Computed values

At the HSE06 hybrid DFT level, K1 O3 Rb1 Sn2 (R-3m, No. 166) shows a calculated Eg^dir of 1.83 eV, a calculated SOC-corrected band gap of 1.73 eV, a theoretical density of 4.27 g/cm3 and an energy above the convex hull of competing phases of 3 meV atom⁻¹.